Simulation summary

According to LDA, HfTiSi (P4/nmm) has a density of states within about 0.2 eV of the Fermi level of 0.799 states/eV per atom.

At the PET-OMat-S (machine-learned potential) level, AlRhH6 (R-3m, no. 166) (remark: without LO-TO splitting) shows a highest zone-center phonon frequency of 2025 cm-1.

According to HSE, ZnCdP4 (Pc, no. 7) (strained +3% in shear between [010] and [001]) has a theoretical band gap of 2.1 eV.

According to PET-MAD-S 1.6 (machine-learned potential), SrMgAg2AlIn (C2/m, no. 12) has a volume of 23 Å³/atom.